{"formula": "orthorhombic Cr2MoIr6Zn3", "sg": "Cmmm, #65", "xc": "MACE-MPA-0 (machine-learned potential)", "V/N [Å³/atom]": 14}
{"formula": "tetragonal Rb2CaF4", "sg": "I4/mmm, #139", "xc": "AK13", "remark": "doubtful", "conduction-band effective mass [m_e]": 2.42}